HSE06 hybrid DFT run on A-type lanthanum sesquioxide, F-Hf pair (F(O)–Hf(La)), in its lowest form at each charge (remark: not checked against measurements) finished: (1-/1+) level relative to the valence band maximum = 4.78 eV, shift per unit pressure of the (+1/-1) defect level measured from the valence band edge, ET − EV = 14 meV/GPa, shift per unit pressure of the (+1/-1) trap depth measured from the conduction band edge, EC − ET = -8 meV/GPa
HSE06 hybrid DFT run on BiSbTe3 (P2/m), Ag on Sb's site, an ordered alloy, with the pure elements as reservoirs (remark: an unsure finite-size correction; not checked against measurements) finished: defect formation enthalpy with the Fermi energy at midgap = -0.02 eV, favoured charge state with the Fermi energy at the middle of the band gap = -2 e, formation energy at the VBM for charge state -2 = 0.61 eV
r2SCAN with semicore states run on amorphous In-Zn oxide (In:Zn = 5:1), In atom (bonded to 6 O at 2.07 to 2.63 Å), defect-free, quenched sample 4 (remark: such values missed their lab check, which had only other elements; a learned potential made the glass) finished: ¹¹⁵In quadrupolar coupling constant C_Q = -349 MHz
transition-state theory on r2SCAN+rVV10 run on isolated Ag adatom on Al(111) under 3% biaxial tensile strain (remark: not checked against measurements; only a scale, as the barrier is under 3 kT) finished: site-to-site jump frequency per path along the easiest direction at 25 °C = 1.1e+11 s⁻¹, site-to-site jump frequency per path along the easiest direction at 100 °C = 1.8e+11 s⁻¹, site-to-site jump frequency per path along the easiest direction at 250 °C = 3.4e+11 s⁻¹, site-to-site jump frequency per path along the easiest direction at 400 °C = 4.7e+11 s⁻¹
PBEsol on HSE06 geometries run on HfO2 (Pca21), Sr on Hf's site next to Sr on Hf's site, charge 0, spin 1, about C1 symmetry, nucleus: Hf with 7 O at 2.02 to 2.27 Å, 4.01 Å from the atom with the most spin (remark: the electron may be partly the host's own; the isotropic part lacks core polarization) finished: Hf-177 isotropic HFCC = 9.59 MHz, ¹⁷⁷Hf anisotropic hyperfine parameter b (A∥ = a + 2b) = 3.39 MHz
TASK on r2SCAN geometries run on Zn-doped GaAlAs2 (P-4m2, 1.4×10²¹ cm⁻³, 12.5% of Ga sites substituted), ordered alloy, periodic array of neutral dopants, at the undoped r2SCAN lattice, no spin-orbit coupling (remark: not checked against measurements) finished: shift of the lowest split CBM level upon doping = 0.082 eV, unfolding weight of the lowest-energy CBM sublevel = 50 %, ΔEC on doping, 2nd-lowest sublevel of the split edge = 0.307 eV, Bloch spectral weight of the next-to-lowest level of the split CB edge = 45 %
optB88-vdW//rev-vdW-DF2 run on AlH3Cl* dissociating to AlH3* + Cl* on Al/Cu-terminated η2-CuAl(001) (b < c < a) (remark: the same calculation in rev-vdW-DF2 missed its lab check; an earlier saddle may be higher) finished: forward barrier Ea,fwd, referenced to the adsorbed reactant = 0.28 eV
HSE06 hybrid DFT run on α-Al2O3 (R-3c), Ca on Al's site next to interstitial Cu, charge -1, spin 1/2, about C3 symmetry, nucleus: Al with 3 O at 1.78 Å and 1 Cu at 2.14 Å, with the most spin (remark: this charge is never the stable one; the isotropic part lacks core polarization) finished: principal ²⁷Al hyperfine coupling of smallest magnitude = 1155 MHz, aluminum-27 A-tensor principal value ranked second by magnitude = 1155 MHz, principal ²⁷Al hyperfine coupling of largest magnitude = 1264 MHz
rev-vdW-DF2//r2SCAN+rVV10 run on otherwise clean GaSb(110), reaction AsH3(g) + CH3* → AsH2* + CH4(g) (exchange with a surface group; the molecule's H atom bonds to the surface group's C atom, and the rest of the molecule stays on the surface) at a surface Ga atom, a neighbouring Sb bears H, 1.58 nm² cell (remark: not checked against measurements) finished: adsorption energy before reaction (negative if bound) = -0.51 eV, reaction energy ΔE, separated reactants → separated products = -0.93 eV, reaction energy excluding product desorption (separated reactants to adsorbed products) = -1.10 eV, energy needed to release the adsorbed product into the gas phase = 0.17 eV
HSE06 + one-dimensional multiphonon theory run on beta-Si3N4 (P63/m), Ti on Si's site next to interstitial H, net spin 1 μB at charge -2 and 0 μB at charge -3, in a metastable form at charge -2 (remark: a lower electronic state was found; the pair isn't bound at some charges; the repulsion is overstated; such values missed their lab check badly, and real capture can be far faster) finished: direct multiphonon electron capture cross-section at room temperature, charge state -2 = 4.9e-22 cm², direct multiphonon electron capture cross-section at 150 K, charge state -2 = 3.7e-24 cm², direct multiphonon electron capture cross-section at 450 K, charge state -2 = 6.1e-21 cm², electron capture coefficient Cn at room temperature by direct multiphonon capture, initial charge state -2 = 6.8e-15 cm³/s, Ea of the electron capture cross section around 300 K, defect initially in charge state -2 = 0.17 eV
r2SCAN+rVV10 run on vitreous LaAlO3, reaction La-O + HCl → La-Cl + H-O of one molecule with one La-O bond, at one 2.43 Å bond picked as typical, with the attacked La bonded to 8 O, and the leaving O to 4 La at angles of 103°, 105° and 110° to the bond (remark: a learned potential made the glass; other bonds change too; the molecule falls apart with no barrier; the attacked bond doesn't fully break; includes a lasting rearrangement of the glass) finished: zero-point energy correction to the reaction energy (relative to the free gas and the empty glass) = 0.17 eV
BEEF-vdW on rescaled rev-vdW-DF2 geometries run on inward diffusion of Si at the Rh(110) surface, 1.6 Si atoms/nm², from its most stable site on the surface to that 2.15 to 4.3 Å deep (remark: not checked against measurements; a whole plane shifted sideways, so it may depend on the slab's size; the saddle leads to a state with a displaced host atom) finished: energy barrier for the entire pathway, neglecting zero-point vibrational energy = 3.50 eV
HSE06 hybrid DFT run on polar orthorhombic (Pca21) ZrO2 with Ge on 6.25% of the cation sites and Ti on 6.25% of the cation sites, stress-free, one quasi-random Zr28Ge2Ti2O64 cell (remark: not checked against measurements; the polar phase is strongly distorted) finished: calculated energy gap (counting any defect levels) = 5.01 eV
rev-vdW-DF2//r2SCAN+rVV10 run on clean (110) surface of AlSb, neutral Bi atom on Sb's site, 1.61 nm² cell (remark: r2SCAN+rVV10 missed its lab check) finished: segregation energy from the sixth atomic layer to the top atomic layer, negative if favourable = -0.31 eV, segregation energy, 6th atomic layer → 2nd atomic layer (negative = favourable) = -0.03 eV, segregation energy from the sixth atomic layer to the third atomic layer, negative if favourable = -0.03 eV, segregation energy from layer 6 to layer 4, negative if favorable = -0.01 eV
TASK on r2SCAN geometries run on wurtzite CdS (P63mc) with I on 1.39% of the S sites (2.8×10²⁰ cm⁻³), periodic array of neutral dopants, at the undoped r2SCAN+rVV10 lattice, no spin-orbit coupling (remark: not checked against measurements) finished: rms electron–impurity matrix element times supercell volume at momentum transfer 0.31 Å⁻¹, 0.46 eV from the band edge = 160 eV Å³
r2SCAN-D4/SMD//B3LYP-D4 run on Si(CH3)F2–OSiH3 + HF2⁻(aq) (Si–O cleavage, low-k SiCOH cluster model), 3 further explicit waters, etchant at 1 mol/L, associative path (remark: this method missed its lab check; the vibrations don't confirm a saddle) finished: relative free energy of the second transition structure (H transfer) at 25 °C, with the sum of the isolated reactants set to zero = 35.4 kJ/mol, ΔG(TS3, Si–O cleavage) vs. separated reactants at 25 °C = 46.1 kJ/mol
r2SCAN meta-GGA run on bixbyite diindium trioxide, N-N pair (N(O)–N(O)), charge +1, C2 symmetry, local vibrational mode: the only one, mainly a stretch of N-N finished: proportion of the vibrational mode's kinetic energy carried by one atom of the defect's nitrogen pair = 0.50, mode kinetic energy fraction on the second of the defect's two N atoms = 0.50, angle of the mode eigenvector to a ⟨110⟩ axis at the second of the defect's two nitrogen atoms = 7 °
rev-vdW-DF2 run on the reaction 5 Mo(CO)6(g) + 3 SiH4(g) → Mo5Si3(s) + 30 CO(g) + 6 H2(g) (remark: this method missed its lab check, putting depositions too far uphill) finished: reaction energy (electronic) = 21.73 eV, ΔG at 200 °C with each gas at 1 bar = 1.41 eV, ΔG at 300 °C with each gas at 1 bar = -2.44 eV, ΔG at 400 °C with each gas at 1 bar = -6.26 eV
harmonic transition-state theory on r2SCAN+rVV10//rev-vdW-DF2 run on HCOOH(ads) → HCO(ads) + OH(ads) on Cp-precovered Ir(211) (1.6 (Cp) per nm²), 1.82 nm² cell (remark: the same calculation in rev-vdW-DF2 missed its lab check on clean surfaces' barriers; any barrier to entering the layer is left out) finished: common logarithm of the reaction probability per surface collision from the gas phase at 300 °C, layer blocking not included = 0.0
DD-r2SCAN run on wurtzite aluminium nitride, B-vacancy pair (B(Al)–V(N)), net spin 1 μB at charge -2 and 0 μB at charge -3, in a metastable form at charge -2 (remark: it has rearranged away from the named sites; one charge is never the lowest (negative U); the same atoms are lower as another defect) finished: configuration coordinate displacement ΔQ for the -2/-3 transition = 1.89 amu^½ Å, maximum atomic displacement between charge states -2 and -3 = 0.26 Å
transition-state theory with Eckart tunneling on PBE0-D3(BJ)//ωB97X-D3(BJ) run on gas-phase addition Mo((CH3)3CN)2(N(CH3)2)2 + BH3 → MoH(BH2NC(CH3)3)((CH3)3CN)(N(CH3)2)2 (remark: not checked against measurements; in ωB97M-V at 300 °C it's limited by collisions, so only an upper bound; overstated, as the saddle lies below the reactants; may be far slower at low pressure; the pair may be trapped as a complex) finished: log10 k at 100 °C (high-pressure limit, k in cm³ molecule⁻¹ s⁻¹) = -9.2, log10 k at 200 °C (high-pressure limit, k in cm³ molecule⁻¹ s⁻¹) = -9.2, log10 k at 300 °C (high-pressure limit, k in cm³ molecule⁻¹ s⁻¹) = -9.2, log10 k at 400 °C (high-pressure limit, k in cm³ molecule⁻¹ s⁻¹) = -9.5
r2SCAN on HSE06 geometries run on elemental silicon-I, Au-Sn pair (Au(Si)–Sn(Si)), charge 0, spin 1/2, about Cs symmetry, nucleus: Si with 4 Si at 2.32 to 2.36 Å, 4.7 Å from the atom with the most spin, mean of 2 alike (remark: the isotropic part lacks core polarization) finished: ²⁹Si isotropic hyperfine coupling constant = -17.1 MHz, ²⁹Si anisotropic hyperfine parameter b (with A∥ = a + 2b) = -2.97 MHz
optB88-vdW//rev-vdW-DF2 run on dissociation of Ni(CH3N(CH3)CH2C(CH3)O)* into Ni* and CH3N(CH3)CH2C(CH3)O* on Al-terminated Ni2Al3(10-11) (remark: this method puts whole depositions too far uphill) finished: energy of reaction with all species adsorbed separately = -0.31 eV
harmonic transition-state theory on rev-vdW-DF2 run on the reaction SiHOCH(CH3)2* → CH3CH(CH3)O* + SiH* on Si/Ti-terminated Ti5Si3(0001) (remark: this method missed its lab check on barriers; the program warned about an electronic state; the barrier may be too low, as DFT didn't follow the whole path) finished: log10(kf/s⁻¹) at 200 °C = 9.6, log10(kf/s⁻¹) at 300 °C = 10.2, log10(kf/s⁻¹) at 400 °C = 10.7, 300 °C reverse rate constant per site at unit coverages, log10(k/s⁻¹) = 1.0